Calculated properties

| Formula | Space group | System | Method | Remark | Result |
|---|---|---|---|---|---|
| α-Al2O3 | R-3c | Ge on Al's site next to Si on Al's site | hybrid DFT (HSE06) | shallow levels aren't counted | q_max (most positive stable charge) 2 e; most negative thermodynamically stable charge state -2 e |
| rutile GeO2 | P42/mnm, tetragonal | Al_Ge center | hybrid DFT (HSE06) | shallow levels aren't counted | q_max (most positive stable charge) 0 e; most negative thermodynamically stable charge state -1 e |
| baddeleyite (ZrO2) | - | Ge_Zr-Sc_Zr associate | hybrid DFT (HSE06) | the host may rearrange around Ge_Zr–Sc_Zr(+1); shallow levels aren't counted | q_max (most positive stable charge) 1 e |
| hexagonal GaN | - | C_Ga-Sn_Ga associate | hybrid DFT (HSE06) | shallow levels aren't counted | q_max (most positive stable charge) 2 e; most negative thermodynamically stable charge state 0 e |
| 4H-SiC | - | O_C-N_i associate | hybrid DFT (HSE06) | O_C–N_i(+1) can rearrange into a lower defect; O_C–N_i can rearrange into a lower defect; shallow levels aren't counted | q_max (most positive stable charge) 1 e |
| zinc-blende CdTe | F-43m | Te vacancy | hybrid DFT (HSE06) | shallow levels aren't counted | q_max (most positive stable charge) 2 e; most negative thermodynamically stable charge state 0 e |
| β-Ga2O3 | C2/m, monoclinic | Ca_Ga-F_O associate | hybrid DFT (HSE06) | shallow levels aren't counted | q_max (most positive stable charge) 1 e; most negative thermodynamically stable charge state 0 e |
| bixbyite In2O3 | Ia-3, cubic | Mg_In-F_i associate | hybrid DFT (HSE06) | Mg_In–F_i(0) can rearrange into a lower defect; Mg_In–F_i can rearrange into a lower defect; shallow levels aren't counted | q_max (most positive stable charge) 0 e |